DFT results

Within GGA-PBEsol, the (100) surface of BaYBi (I4/mmm) (9.8 Å film) is found to have a work function of 2.88 eV. The (010) surface of monoclinic K4ThO4 (potassium thorium oxide) (C2/m) (7.5 Å thick) was studied in r²SCAN, where its electron affinity equals 1.08 eV.